Simulation summary

Calculations on ScMgPd$_4$Ga$_2$ (R$\bar{3}$m) with DFT (r2SCAN) yield a nearest neighbours (Mg–Pd) of 2.68 Å, a nearest neighbours (Pd–Ga) of 2.68 Å and a nearest neighbours (Sc–Pd) of 2.71 Å.

With DFT (r2SCAN), we obtain for Sc$_2$Fe$_2$Ge$_2$C (C2/m) a mean Bader basin volume (Sc) of 10.8 Å³, a mean Bader basin volume (Fe) of 12.4 Å³, a mean Bader basin volume (Ge) of 21.5 Å³ and a mean Bader basin volume (C) of 13.8 Å³.

Calculations on ZrAu (P4/nmm) with DFT (r2SCAN) yield a reflectance (450 nm) of 57 %, a reflectance (550 nm) of 55 %, a reflectance (633 nm) of 50 % and a reflectance (650 nm) of 49 %.

With r2SCAN+rVV10, we obtain for RbAgNpCl$_6$ (P$\bar{3}$1c) an electron mass (in the ab plane) of 38 m_e and an electron mass (along c) of 24 m_e.